DFT results

Within rev-vdW-DF2, solid C3H9Cl3N2Si (SMILES CN(C)N(C)[Si](Cl)(Cl)Cl) (molecular crystal, space group P21/c, 4 formula units per primitive cell) is found to have a density of 1.574 g/cm³, a lattice constant along the unique axis of 11.453 Å and a lowest optical phonon wavenumber at Γ of 19 cm-1.
Within binary-encounter-Bethe (BEB) theory on Hartree-Fock orbitals with an ωB97M-V threshold, gaseous SrI (name: strontium monoiodide) (remark: not checked against measurements) is found to have an electron-impact ionization rate coefficient (Maxwellian electrons, kT = 2 eV) of 4.4e-15 m³/s, an electron-impact ionization rate coefficient (Maxwellian electrons, kT = 3 eV) of 1.6e-14 m³/s, an electron-impact ionization rate coefficient (Maxwellian electrons, kT = 5 eV) of 5.3e-14 m³/s and an electron-impact ionization rate coefficient (Maxwellian electrons, kT = 10 eV) of 1.5e-13 m³/s.
Within HSE06-D3(BJ)//r2SCAN+rVV10, the reaction Al* + 3 F* + SiI4(g) → AlF2I(g) + SiFI3(g) at the added Al atom (originally bonded to 5 F) on α-AlF₃(011̄2) plus one AlF₃ unit (1.92 nm² cell) (remark: r2SCAN+rVV10 missed its lab check on which materials etch) is found to have an overall reaction energy per atom removed of 3.03 eV.
An O atom (bonded to 1 In and 3 Zn at 1.98 to 2.16 Å) in amorphous phase of In-Ga-Zn-O with 4:2:3 cation stoichiometry (defect-free, quenched sample 4) was studied in r2SCAN (remark: such values missed their lab check; a learned potential made the glass; the sign means little, as η is near 1), where its quadrupole coupling C_Q of ¹⁷O equals 2.26 MHz and its field-gradient asymmetry η equals 0.97.
the ligand-exchange pathway from TiCl₄ + Al(CH₃)₃ to Ti(CH₃)Cl₃ + Al(CH₃)₂Cl in the gas phase was studied in transition-state theory with Eckart tunneling on CCSD(T)//ωB97X-D3(BJ) (remark: not checked against measurements; overstated, as the saddle lies below the reactants; its basis overbinds saddles with such heavy atoms, so the barrier is probably too low), where its log10 of the rate constant in cm³ molecule⁻¹ s⁻¹ (100 °C, high-pressure limit) equals -13.4, its log10 of the rate constant in cm³ molecule⁻¹ s⁻¹ (200 °C, high-pressure limit) equals -13.6, its log10 of the rate constant in cm³ molecule⁻¹ s⁻¹ (300 °C, high-pressure limit) equals -13.7 and its log10 of the rate constant in cm³ molecule⁻¹ s⁻¹ (400 °C, high-pressure limit) equals -13.7.
Within LDA, Hf₀.₅Zr₀.₅O₂ with the monoclinic P21/c crystal structure (clamped to the polar phase's (111) plane at +1% biaxial strain, in its own lowest orientation, one quasi-random Hf16Zr16O64 cell) (remark: not checked against measurements) is found to have a mean static permittivity (at fixed strain) of 19.6, a static permittivity normal to the film (at fixed strain, with its long axis at about 55° to the film's normal, its twofold axis at about 55° to the film's normal and the normal within its obtuse angle) of 20.5, a mean optical permittivity of 5.34, a lowest principal static permittivity (at fixed strain) of 17.0, a middle principal static permittivity (at fixed strain) of 20.2 and a highest principal static permittivity (at fixed strain) of 21.5.
Tris(acetylacetonato)ruthenium adsorbed on a full inhibitor layer of bis(dimethylamino)dimethylsilane (bound by SiMe2(NMe2)2 + H* → SiC4H12N* + C2H7N; 0.7 per nm²) on methylated a-SiO₂ (SiOCH model) with 2.8 Si-CH₃ and 1.4 OH per nm² (1.45 nm² cell) was studied in HSE06-D3(BJ)//r2SCAN+rVV10 (remark: not checked against measurements; crowded by its periodic images; one patch of a glass that a learned potential made; the slab may have a lower form), where its molecular adsorption energy (negative if bound) equals -1.17 eV.
Within rev-vdW-DF2, the reaction Ir(C2H4)(Cp)* → Ir(C2H4)* + (Cp)* on Ir(111) (remark: the barrier may be far too high, as the path may not begin at the reactant's lowest pose; DFT didn't follow the whole path) is found to have a Ir-C distance in the transition state (breaking bond) of 2.09 Å, a magnitude of the transition state's imaginary frequency (rigid slab) of 106 cm-1, a net Bader charge on the adsorbate in the transition state of 0.08 e and a zero-point correction to the forward barrier of -0.02 eV.
the gas-phase protolysis Ru(EtCp)2 + HCl → Ru(EtCp)Cl + EtCpH (EtCpH: 1-ethylcyclopentadiene) was studied in ωB97X-D3(BJ), where its Ru-C distance (reacting bond in the first reactant) equals 2.16 Å, its Ru-C Mayer bond order (reacting bond in the first reactant) equals 2.42, its Hirshfeld charge on the Ru in the first reactant equals 0.30 e, its H-Cl distance (reacting bond in the second reactant) equals 1.28 Å and its H-Cl Mayer bond order (reacting bond in the second reactant) equals 0.99.
GaMe3 adsorbed on amorphous HfO2 with 6.7 OH per nm² (coverage 0.84 per nm², intact) was studied in r2SCAN+rVV10 (remark: not checked against measurements; one small patch, and a learned potential made the glass), where its adsorption energy (negative if bound) equals -1.17 eV.
the reaction Cu(dmap)2* → Cu(dmap)* + dmap* on Al-terminated θ-CuAl2(001) precovered with 3.8 CH3 per nm² (1.83 nm² cell, dmap: 1-dimethylamino-2-propoxide) was studied in harmonic transition-state theory on optB88-vdW//rev-vdW-DF2 (remark: the same calculation in rev-vdW-DF2 missed its lab check on clean surfaces' barriers; the surface itself rearranges; the layer rearranges into a higher form than its reference, and a lower one may exist; the saddle has no imaginary mode on a rigid slab; the search may have missed a lower arrangement of the layer; may be too fast, as any rise to the separated fragments isn't counted), where its log10 of the forward rate constant in s⁻¹ (200 °C) equals 12.4, its log10 of the forward rate constant in s⁻¹ (300 °C) equals 12.4 and its log10 of the forward rate constant in s⁻¹ (400 °C) equals 12.4.
Within r2SCAN on r2SCAN+rVV10 geometries, a C atom (bonded to H, O and 2 C) of intact adsorbed AlMe2(OiPr) on bare alpha-Al₂O₃ (0001) (coverage 0.73 per nm²) (remark: at best metastable, as a reacted form is lower) is found to have a Bader charge of C (ground state) of 0.52 e, a Bader charge of C (with the core hole, counting its charge) of -0.56 e and an adsorbate's gain of Bader electrons with the core hole (which overstates the charge transfer) of 0.12.